When an O atom (bonded to 3 In; 3.44 Å from the defect) at interstitial H (charge -1; as a hydroxyl; nearest metals Ga at 2.4 Å, In at 2.8 Å, In at 2.8 Å, Ga at 2.9 Å and Zn at 2.9 Å) in low-density a-InGaZnO4 (ρ = 5.53 g/cm³) is calculated with LAK on r²SCAN geometries (remark: such values missed their lab check; a learned potential made the glass; it may ionize in a larger cell; metals trap two of the electrons, and in HSE06 such forms are almost never as stable as charge +1; includes a lasting rearrangement of the glass), the C_Q(¹⁷O) is 4.40 MHz.